Computed values

| Formula | Symmetry | Case | Functional | Remark | Result |
|---|---|---|---|---|---|
| gas-phase reaction NH3 → NH2 + H | - | - | RPBE//PBE0-D3(BJ) | not checked against measurements | 298 K enthalpy of reaction 425.1 kJ mol⁻¹ |
| YNi4B | #191 | r2SCAN-relaxed structure | LAK | - | a-axis ρ₀λ figure of merit in the constant-mean-free-path approximation 24.3 ×10⁻¹⁶ Ω m²; product of bulk resistivity and electron mean free path for current along c, with constant mean free path 9.29 ×10⁻¹⁶ Ω m²; ρ×λ figure of merit (constant mean free path, from the isotropic average of the conductivity tensor) 15.8 ×10⁻¹⁶ Ω m² |
| Ga-Zn-O in the amorphous phase (Ga:Zn at. ratio 2:1) | - | Zn atom (bonded to 4 O at 1.91 to 2.04 Å), non-defective cell, melt-quench realization 2 | LAK on r²SCAN geometries | such values missed their lab check; a learned potential made the glass | C_Q (e²qQ/h) of ⁶⁷Zn 25.1 MHz |
| dissociation of Rh(O)H2 into RhH2 and O in the gas phase | - | - | ωB97M-V//ωB97X-D3(BJ) | not checked against measurements | bond dissociation energy (BDE) at 0 K 3.20 eV |
| copper | #225 | adsorbed atomic F on the (100) surface, unreconstructed vicinal (9 -1 1) face with terraces 11.4 Å across, ledges along [011] decorated with one F per 7.6 Å, each binding to 2 Cu of the edge row | r²SCAN+rVV10 on rescaled PBEsol geometries | not checked against measurements | E − E(most stable terrace site) -0.25 eV |
| H2 dissociation (H2* → 2 H*) on Rh(111) with 3.0 preadsorbed CH2CHCH2 per nm² | - | in-plane cell area 1.01 nm² | rev-vdW-DF2 | - | r‡(H–H), breaking bond 0.99 Å; magnitude of the TS imaginary frequency with the slab atoms held fixed 177 cm^-1; q_Bader(ads) at the TS -0.01 e; zero-point vibrational energy correction to the forward reaction barrier -0.03 eV |
| the third transition state in the aqueous oxidation of the Ge-Si bond of GeH(SiH3)F-SiH3 (a cluster model of SiGe) by H2O2 | - | 3 further explicit waters, etchant at 1 mol/L, multistep oxidation; at this point: Ge-O forms, O-O breaks and 2 H transfers | B3LYP-D4/C-PCM | - | Ge–Si_LG distance (LG: leaving group) 3.124 Å; abs(ν_imag) 58 cm^-1; forming Ge–O bond distance 2.906 Å; angle θ between the incipient bond and the bond to the leaving group (LG) 33 ° |
| TaI5···SiH2 reactant complex on the gas-phase insertion pathway to Ta(SiH2I)I4 | - | spin-zero state | ωB97X-D3(BJ) | - | length of the Ta–I bond that is cleaved in the reaction 2.81 Å; Mayer bond index of the Ta-I bond that the reaction cleaves 0.70; Ta–Si distance (bond formed in the reaction) 3.23 Å; Mayer bond order of the Ta–Si bond formed in the reaction 0.27; Si–I distance (bond formed in the reaction) 2.60 Å; Mayer bond order of the Si–I bond formed in the reaction 0.78 |
| bare rutile SnO2(110) | - | ordered monolayer of the thiol C12H26S (R-SH → RS* + H*, R = dodecyl, H* on a surface anion), 3.11 molecules per nm², 2 per cell | optB88-vdW on rev-vdW-DF2 geometries | this kind of calculation missed its lab check; sensitive to the slab's thickness; such changes were mostly too negative | work function shift ΔΦ on coating (vacuum-level step, excluding band bending) -1.43 eV |
| amorphous In-Ga-Zn oxide (In:Ga:Zn = 2:1:1) | - | In atom (with a share of the trapped electrons; neighbours O at 2.04, 2.15, 2.28 and 2.29 Å; nearest metal In at 2.78 Å; 2.05 Å from the defect) at an O vacancy holding one H (charge -1; as H on metal; the missing O was bonded to 3 In and 1 Zn; nearest metals In at 2.0 Å, In at 2.1 Å, Zn at 2.3 Å, In at 2.5 Å and Zn at 3.3 Å) | HSE06 ΔSCF on r²SCAN geometries | not checked against measurements; a learned potential made the glass; it may ionize in a larger cell; metals trap two of the electrons, and in HSE06 such forms are almost never as stable as charge +1; includes a lasting rearrangement of the glass; without the cell's charged background, about 0.2 eV higher per unit of positive charge | In 3d chemical shift in binding energy, referenced to the average of all In sites in the defect-free film -0.45 eV |
| substitutional Ru on the Mo site next to S vacancy in freestanding 2H-MoS2 monolayer | - | - | rev-vdW-DF2 | a lower bound, as the guest's own compounds aren't counted; not checked against measurements | uncharged-defect formation energy (Mo-rich, μ_Ru from bulk hcp Ru) 2.89 eV; uncharged-defect formation energy (S-rich, μ_Ru from bulk hcp Ru) 1.55 eV |
| bare (110)-oriented tungsten surface | - | C atom (in C8H8O2Ru; bonded to H, 2 C and Ru; one of 4 alike) of reacted tricarbonyl(1,3-cyclohexadiene)ruthenium (split into C8H8O2Ru (on W) and CO (on W)), at a coverage of 0.88/nm² | RPBE ΔSCF on r²SCAN+rVV10 geometries | its lab check passed, but had no case like this; other products may be lower | EB(C 1s) (EF = 0, calibrated to one experimental line) 283.72 eV |
| gas-phase dissociative ionization e⁻ + c-C3F6O → C2F3O⁺ (SMILES F[C]1OC1(F)F) (rearranged) + CF3 + 2 e⁻ | - | parent molecule: hexafluoropropylene oxide | ωB97M-V//ωB97X-D3(BJ) | - | thermochemical threshold at 0 K 12.08 eV |
| ZB Ga0.75Sc0.25N containing 8.33% aluminum (cation basis) | - | unstressed, disorder represented by a single Ga32Sc12Al4N48 quasirandom cell | r²SCAN+rVV10 | - | effective coordination number of gallium 4.0; average bond distance of Ga to its bonded neighbors 1.958 Å; effective coordination number of scandium 4.0; average bond distance of Sc to its bonded neighbors 2.069 Å; effective coordination number of aluminum 4.0; average bond distance of Al to its bonded neighbors 1.902 Å |
| α-cristobalite SiO2(101) surface with 4.9 single silanol groups per nm² | - | band of the bend of CH bonded to two C (mixed with the C-C stretch of CH bonded to two C; the 3rd highest in wavenumber of 7 such; one mode per cell) at the reacting site after the step O-H* + SiPh(OMe)3 → O-SiPh(OMe)2* + MeOH, in-plane cell area of 1.6 nm² | r²SCAN+rVV10 | such values missed their lab check in r2SCAN+rVV10; the product may have lower forms | wave number (harmonic) 1098 cm^-1 |
| C on O's site in a stack of amorphous Al2O3 between TiN(001) electrodes with 5.2 more O per nm² | - | 2.0 Å from the electrode's outer plane at interface 1, at a site bonded to 2 Al + 1 Ti, 8.6×10¹³ per cm² | HSE06 | one site in one model | electron transfer to the electrode from the defect (QTAIM/Bader), number of electrons -0.19; QTAIM atomic charge of C -1.68 e |
| low-k organosilicate glass (SiCOH) with a 1:1 CH3:Si ratio (Si22C22O33H66 supercell) | - | one NH3 molecule, at rest in the deepest energy well of a single cell, centered 2.37 Å from the closest atom of the undisturbed matrix, with a closest contact of 2.27 Å between H and O | r²SCAN+rVV10 | the glass is a bond-switching model | sum of the net Bader charges of the molecule's atoms 0.00 e; bond length (maximum over the molecule's bonds) 1.021 Å; maximum displacement magnitude among the glass matrix atoms 0.42 Å; glass strain energy 0.04 eV |
| 180-degree domain wall lying in (010) in ferroelectric Pca21 Hf0.5Zr0.5O2 | - | with the tetragonal pattern kept and the polar layers shifted by half a cell, cations ordered in planes that alternate along c, at -1% biaxial strain across the polar axis | r²SCAN+rVV10 | not checked against measurements | DW energy 362.1 mJ/m²; areal energy barrier for the whole domain wall to move by one step, oxygen not leaving its cation tetrahedron 90.1 mJ/m²; intrinsic coercive field for rigid wall motion at 0 K, with O atoms staying within their cation tetrahedra 4.4 MV/cm; change of P across the DW, with O remaining inside its cation tetrahedron 114.2 μC cm⁻²; dilatation normal to the domain wall 8 pm |
| gas-phase dissociative electron attachment e⁻ + 1-C4F8 → CF2CFCF2CF2⁻ + F | - | parent molecule: octafluoro-1-butene | B2GP-PLYP-D3(BJ)//ωB97X-D3(BJ) | not checked against measurements | thermochemical threshold at 0 K 3.35 eV |
| amorphous In-Ga-Zn oxide (In:Ga:Zn = 1:2:1) | - | Ga atom (bonded to 4 O at 1.82 to 1.91 Å) (the lower in coupling of 2 such), defect-free, quenched sample 1 | r²SCAN | such values missed their lab check; a learned potential made the glass | gallium-71 quadrupolar coupling C_Q 21.3 MHz; quadrupolar asymmetry 0.40 |
| low-density a-InGaZnO4 (ρ = 5.53 g/cm³) | - | O atom (bonded to 2 In and 1 Ga at 1.86 to 2.10 Å) (the higher in coupling of 2 such), non-defective cell, melt-quench realization 7 | HSE06 on r²SCAN geometries | such values missed their lab check; a learned potential made the glass | C_Q (e²qQ/h) of ¹⁷O 6.92 MHz |
| amorphous Al2O3 film surface with an areal OH density of 7.2/nm² | - | MoOF4 adsorbed on a full inhibitor layer of (dimethylamino)trimethylsilane (bound by SiMe3(NMe2) + H* → SiC3H9* + C2H7N; 2.7 per nm²), less one molecule per cell,, A = 1.11 nm² per cell | transition-state theory on r²SCAN+rVV10 | not checked against measurements; one patch of a glass that a learned potential made; the slab has a lower form; with estimated vibrations | Arrhenius E_des for intact molecular desorption at 400 °C 1.45 eV; log10 of the prefactor of molecular desorption in s⁻¹ at 400 °C 17.5; log10 of the first-order rate constant for molecular desorption in s⁻¹ at 250 °C 3.6; log10 of the first-order rate constant for molecular desorption in s⁻¹ at 400 °C 6.7; log10 of the first-order rate constant for molecular desorption in s⁻¹ at 550 °C 8.6 |
| clean vicinal Si(001)-2×1 with rebonded SB steps | - | reaction H2O(g) → OH* + H* (dissociative adsorption) at two neighbouring rebonded atoms at a step's foot (bare Si and bare Si), A = 4.73 nm² per surface cell | r²SCAN+rVV10 | not checked against measurements; the steps were kept buckled, though a level form with spins is lower in some methods | energy of adsorption before reaction, with negative values for bound states -0.95 eV |
| rutile TiO2 with 2 Al for Ti and 1 O vacancy in 8 formula units | - | lowest arrangement found, (101) film at -2% biaxial strain, space group P1, the ideal rutile cell's axes, single domain at 0 K and fixed strain | r²SCAN+rVV10 with PBEsol's Born charges and ε∞ | this method missed its lab check; undoped rutile TiO2 comes out much too soft | Tr(ε_static)/3 41.1; out-of-plane ε(0) 57.2; static dielectric constant ε0 in the a direction 32.3; static dielectric constant along b 31.4; c-axis static dielectric constant 59.6 |
| hydrolytic Si–N scission mediated by aqueous H2SO4 in a Si(OH)3-N(SiH3)2 cluster representing silicon nitride | - | 1 M pre-complexed etchant, +3 explicit H2O, associative route | r²SCAN-D4/SMD//B3LYP-D4 | this method missed its lab check; ωB97M-V's Si-N barriers are far below those from measured etch rates | Gibbs free energy barrier at 25 °C (largest rise from the reactants or any preceding minimum) 51.4 kJ mol⁻¹; log10 of the per-bond transition state theory rate in s⁻¹ at 25 °C with 1 M preformed etchant complex 3.8 |
| hydroxylated anatase TiO2(001), with 4.7 terminal OH per nm² | - | N atom (in C11H24HfN3; bonded to H, 2 C and Hf) of reacted HfCp(NMe2)3 (turned into C11H24HfN3 (with H from the slab, on O)), coverage 0.78 per nm² | r²SCAN+rVV10 | the real surface's full reconstruction is left out; other products may be lower | bonded N–H distance 1.02 Å; bonded N–C distance 1.48 Å; bonded N–Hf distance 2.45 Å; vertical distance above the highest heavy atom of the adsorbate-free surface 2.0 Å |
| Ru(0001) surface, no adsorbates or surface termination groups | - | reaction SiH2Cl2 → SiH2Cl* + Cl* (dissociative adsorption), A = 1.01 nm² per surface cell | r²SCAN+rVV10 | not checked against measurements; other bonds change too | ΔE_rxn from the separated reactants to the product -4.00 eV |
| hydroxylated monoclinic HfO2(-111) surface (2.3 terminal OH/nm², 2.3 bridging OH/nm²) | - | I atom (in HfI3; bonded to Hf) of the adsorbed product of the step O-H* + HfI4 → O-HfI3* + HI, at a coverage of 0.76/nm² | PBEsol ΔSCF on r²SCAN+rVV10 geometries | its lab check passed, but had no case like this; the product may have lower forms | I 3d5/2 binding energy (referenced to the vacuum level of the adsorbate-free surface, calibrated to one measured line) 624.10 eV |
| reaction Al(CH3CH(CH2)CH3)2(CH3)* → Al(CH3CH(CH2)CH3)2* + CH3* on Al-terminated γ-TiAl(110) | - | - | RPBE//rev-vdW-DF2 | this method puts whole depositions too far uphill | reaction energy at infinite separation of the adsorbed species -0.32 eV |
| slab model of the tetragonal Hf0.5Zr0.5O2 (112) surface (P42/nmc, free-standing, 8 cation layers) | - | indexed using lattice parameters 3.6, 3.6 and 5.2 Å, alternating planes of hafnium and zirconium, uptake of 4 H2O per 37 Å² cell on each face | one-shot HSE06 on r²SCAN+rVV10 orbitals and geometries | the same calculation in r2SCAN+rVV10 missed its lab check; it may have no barrier to the lower form; rough, as the bare film leaves this phase; only metastable | adsorption energy per H2O relative to the bare film (negative if favorable) -1.026 eV |
| Pt (111), bare | - | tricarbonyl(1,3-cyclohexadiene)ruthenium adsorbed, A = 1.07 nm² per cell | rev-vdW-DF2//r²SCAN+rVV10 | this method missed its lab check on desorption; its electronic state is in doubt; the adsorbed molecule has a nearly broken bond | molecular adsorption energy (negative if bound) -2.51 eV |
| elementary step CH3CH2CH* + * → CH3CH2C* + H* on θ-CuAl2(001) with Al termination | - | - | rev-vdW-DF2 | the surface itself rearranges | stretched C-H bond length in the TS geometry (bond breaking) 1.60 Å; magnitude of the TS imaginary frequency with the slab atoms held fixed 1176 cm^-1; q_Bader(ads) at the TS -2.08 e; zero-point vibrational energy correction to the forward reaction barrier -0.19 eV |